Simulation summary

amorphous In-Ga oxide (In:Ga = 2:1), O atom (neighbours In at 2.12 Å (which has 6 O), In at 2.15 Å (3 O), In at 2.19 Å (6 O); 3.67 Å from the defect) at an O vacancy (charge 0; the missing O was bonded to 4 In; nearest metals In at 1.8 Å, In at 2.1 Å, In at 2.3 Å, In at 2.7 Å and Ga at 3.7 Å)
functional: r²SCAN
remark: not checked against measurements; a learned potential made the glass; with the core hole its sign may differ
ΔEB(O 1s, initial state) with respect to the pristine-film O average: -0.03 eV
O 1s binding energy shift in the initial-state approximation, relative to the same atom without the defect: -0.37 eV

polar orthorhombic (Pca21) ZrO2 with Y on 12.5% of the cation sites and W on 6.25% of the cation sites, stress-free, one quasi-random Zr26Y4W2O64 cell, uniform polarization reversal with oxygen crossing the cation planes, through Pbcm
functional: PBEsol
remark: the same calculation in r2SCAN+rVV10 missed its lab check; real films switch at far lower fields
forward intrinsic coercive field (maximum-slope estimate from the switching path): 16.2 MV/cm
intrinsic coercive field from max. dE/dP along the path, backward switching: 17.1 MV/cm

fcc Cu Σ5(310)[001] symmetric tilt grain boundary with substitutional F, one fluorine atom for every 0.20 nm² of grain boundary, elongated normal to it at 0 K with transverse dimensions constrained, 40-site bicrystal of least width 3.6 Å, boundaries separated by 12 Å, strain based on the clean bicrystal's length, positive values tensile
functional: PBEsol
normal component of stress at 0% extension: 1.4 GPa
normal component of stress at 3% extension: 6.4 GPa
normal component of stress at 6% extension: 10.3 GPa
normal component of stress at 9% extension: 12.2 GPa
normal component of stress at 12% extension: 13.5 GPa

rhombohedral BaTiO3, Zn atom occupying a Ti lattice site
functional: DD-RSH-CAM
(0/2-) thermodynamic transition level above the valence band edge: 1.57 eV
(0/2-) thermodynamic transition level below the conduction band edge: 3.62 eV

zircon (ZrSiO4), P atom occupying a Si lattice site, charge 0, spin 1/2, about Cs symmetry, nucleus: O with 1 P at 1.55 Å and 2 Zr at 2.24 to 2.35 Å, 4.35 Å from the atom with the most spin, mean of 2 alike
functional: HSE06
remark: this charge is never the stable one
principal component of A(¹⁷O) with the smallest absolute value: -2.62 MHz
oxygen-17 hyperfine interaction tensor eigenvalue with the middle absolute value: -2.75 MHz
largest-magnitude principal value of the ¹⁷O hyperfine tensor: -3.23 MHz
core contribution to the ¹⁷O Fermi contact term: -0.05 MHz

the gas-phase oxidative addition IrCl3 + Si2H6 → Ir(SiH3)2Cl3
functional: r²SCAN-D4 on a saddle from the learned potential OrbMol-v2
remark: not checked against measurements; DFT didn't confirm this saddle; strong spin-orbit coupling is left out
Eel(TS) − ΣE_el(isolated reactants) for the singlet path: -104.3 kJ/mol

β-Si3N4(0001) covered with NH2 (6.0 nm⁻²) and NH (6.0 nm⁻²), band of the rock of CH3 bonded to N (the 2nd highest in wavenumber of 3 such; 2 modes per cell) at the reacting site before the step N-Hf(NH2)(NMe2)2* + NH3 → N-Hf(NH2)2(NMe2)* + HNMe2 (earlier: Hf(NMe2)4 binds at N-H and loses NMe2 as HNMe2, then NH3 replaces the grafted group's NMe2 with NH2, releasing HNMe2), A_cell = 1.5 nm²
functional: rev-vdW-DF2
remark: such values missed their lab check in r2SCAN+rVV10
intensity-weighted harmonic frequency ΣI_iω_i/ΣI_i: 1114 cm⁻¹

CH3CHOH adsorbed on Mo(110) precovered with 1.1 PhMe per nm², lateral cell area: 1.75 nm²
functional: r²SCAN+rVV10//rev-vdW-DF2
remark: the same calculation in rev-vdW-DF2 missed its lab check on clean surfaces; the clean surface's cell may differ in width
change in adsorbate binding energy from the clean surface (positive = weakened, negative = strengthened): 0.09 eV

gaseous LaCl2Br, name: bromodichlorolanthanum
functional: binary-encounter-Bethe (BEB) theory on G0W0 levels//ωB97X-D3(BJ)
remark: not checked against measurements
σ_ion (total, electron impact, 100 eV): 15.8 Å²
σ_ion (total, electron impact, 200 eV): 11.9 Å²
σ_ion (total, electron impact, 500 eV): 6.71 Å²
σ_ion (total, electron impact, 1000 eV): 3.99 Å²

reaction Ru(EtCp)(dmpd)* → Ru(EtCp)* + dmpd* on Ru(10-15) precovered with 5.9 O per nm², 1.69 nm² cell, dmpd: 2,4-dimethylpentadienyl
functional: optB88-vdW//rev-vdW-DF2
remark: the same calculation in rev-vdW-DF2 missed its lab check on clean surfaces' barriers; the barrier may be far too high, as the path may not begin at the reactant's lowest pose; the layer rearranges into a higher form than its reference, and a lower one may exist; the search may have missed a lower arrangement of the layer
saddle-point energy with respect to the gaseous reactant: -2.67 eV

SiBr3 on Si-terminated Mo5Si3(110)
functional: optB88-vdW//rev-vdW-DF2
remark: the same calculation in rev-vdW-DF2 missed its lab check
formation energy relative to HBr(g), SiH4(g) and H2(g): -3.72 eV

monoclinic HfO2, pair made of an Y atom occupying a Hf lattice site and a Ta atom occupying a Hf lattice site, charge +1, spin 1/2, about C1 symmetry, nucleus: Hf with 7 O at 2.03 to 2.29 Å, 2.14 Å from the atom with the most spin
functional: HSE06
remark: the isotropic part lacks core polarization
smallest-magnitude principal value of the ¹⁷⁷Hf hyperfine tensor: -16.5 MHz
intermediate-magnitude principal value of the ¹⁷⁷Hf hyperfine tensor: -17.5 MHz
largest-magnitude principal value of the ¹⁷⁷Hf hyperfine tensor: -19.4 MHz